First-principles data

According to r2SCAN with half a core hole, an O atom (neighbours Ga at 1.86 Å (which has 4 O), Ga at 1.88 Å (4 O), In at 2.13 Å (5 O)) in InGaZnO4 in a low-density amorphous state at 5.53 g/cm³ (non-defective cell, melt-quench realization 4, spectrum broadened by 1 eV, photon energies calibrated using the experimental ZnO peak) (remark: not checked against measurements; a learned potential made the glass) has an O K-edge XAS peak cross-section (1st of 2 peaks) of 1.49 Mb and a peak absorption cross section at the oxygen K edge (2nd peak out of 2) of 0.40 Mb.
According to r2SCAN+rVV10//rev-vdW-DF2, SiH2F2 adsorbed on C54-TiSi2(111) with Si termination (remark: the same calculation in rev-vdW-DF2 missed its lab check; some starts fell apart, so it may be short-lived) has an adsorbate binding energy (negative = attractive) of -0.45 eV and a formation energy taking HF(g), SiH4(g) and H2(g) as reference states of -3.06 eV.
According to RPBE at r2SCAN's lattice, substitutional carbon on the oxygen site in α-aluminum(III) oxide in R-3c, no. 167 (charge +2, C1 symmetry, local vibrational mode: the only one) (remark: its lab check passed, but had no case like this; may lie within the host's longitudinal optical band) has an ω_harm of 899 cm⁻¹.
According to PBE0-D3(BJ)//ωB97X-D3(BJ), the gas-phase dissociation Mo(OAc)3 → Mo(OAc)2 + OAc (remark: not checked against measurements) has a BDE at 0 K of 3.96 eV.
At the harmonic transition-state theory on r2SCAN+rVV10//rev-vdW-DF2 level, *CCHCHCHC → *CCHCHCC + *H over Cu(111) (remark: the same calculation in rev-vdW-DF2 missed its lab check on barriers; a much lower path may exist) shows a log10(k1/s⁻¹), forward step, T = 200 °C of -2.7, a log10(k1/s⁻¹), forward step, T = 300 °C of 0.1, a log10(k1/s⁻¹), forward step, T = 400 °C of 2.2 and a 300 °C reverse rate constant per site at unit coverages, log10(k/s⁻¹) of 2.9.
At the DD-PBE0 level, the peroxide state of self-trapped holes (charge +2) in amorphous In-Zn oxide with cation ratio In:Zn = 2:1 (in the few-Å vicinity of a VBM O atom, initially threefold coordinated (In 2.02 Å, In 2.03 Å, Zn 2.34 Å)) (remark: a learned potential made the glass; not checked against measurements, and a related check on crystals missed; one site in one model; includes a lasting rearrangement of the glass) shows a (2+/0) transition level below the conduction band of 1.36 eV and a (2+/0) transition level above the valence band of 1.13 eV.
At the r2SCAN+rVV10 on rescaled r2SCAN geometries level, H trapped at a vacancy of Rh in RhSi in Pnma (remark: not checked against measurements) shows a base-10 logarithm of the number of vacancies per host atom needed to bind half of the hydrogen atoms at 100 °C of -6.8, a base-10 logarithm of the number of vacancies per host atom needed to bind half of the hydrogen atoms at 400 °C of -3.8 and a base-10 logarithm of the number of vacancies per host atom needed to bind half of the hydrogen atoms at 800 °C of -2.3.
At the ωB97M-V//ωB97X-D3(BJ) level, the gas-phase dissociative ionization e⁻ + NiF(OH) → Ni(OH)⁺ + F + 2 e⁻ (remark: not checked against measurements) shows a thermochemical threshold Eth(0 K) of 13.44 eV.
According to r2SCAN+rVV10, H2O2/Rh(111), clean surface (associative (non-dissociative) adsorption at 1.01 nm⁻²) (remark: at best metastable, as a reacted form is lower in r2SCAN+rVV10) has a q_ads (Bader, net) of -0.01 e and a Δφ upon adsorption of -0.02 eV.
According to r2SCAN, a pair made of substitutional silicon on the hafnium site and substitutional magnesium on the hafnium site in monoclinic hafnium(IV) oxide in P21/c, no. 14 (charge -2, C1 symmetry, local vibrational mode: the 2nd highest of 2, mainly a stretch of O-Si) (remark: may lie within the host's longitudinal optical band) has a fraction of the mode's kinetic energy on one O atom 1.65 Å from the defect Si atom of 0.54, a fractional contribution of the defect's silicon atom to the kinetic energy of the mode of 0.16, a fraction of the mode's kinetic energy on one O atom 1.64 Å from the defect Si atom of 0.16 and a fraction of the mode's kinetic energy on one O atom 1.69 Å from the defect Si atom of 0.05.
At the r2SCAN+rVV10 level, a gain peak (mostly the antisymmetric deformation of CH3 bonded to N; the lower in wavenumber of 2 such) in the infrared difference spectrum (after less before, reacting groups only, field normal to the surface, 20 cm-1 line width) of the step Si-H* + Hf(NEtMe)4 → Si-Hf(NEtMe)3* + HNEtMe on H-passivated Si(111) surface with one H bonded to each top-layer Si (cell area 1.2 nm²) (remark: the product may have lower forms) shows a harmonic vibrational wavenumber ν̃ of 1439 cm⁻¹.
At the binary-encounter-Bethe (BEB) theory on Hartree-Fock orbitals with an ωB97M-V threshold level, gaseous Hf(NH3) (name: amminehafnium) (remark: not checked against measurements; Hartree-Fock's electronic state may differ from DFT's) shows an electron-impact total ionization cross section (TICS) at 8 eV of 3.26 Å², an electron-impact total ionization cross section (TICS) at 10 eV of 5.53 Å², an electron-impact total ionization cross section (TICS) at 12 eV of 7.16 Å², an electron-impact total ionization cross section (TICS) at 15 eV of 8.80 Å², an electron-impact total ionization cross section (TICS) at 20 eV of 10.5 Å² and an electron-impact total ionization cross section (TICS) at 30 eV of 12.0 Å².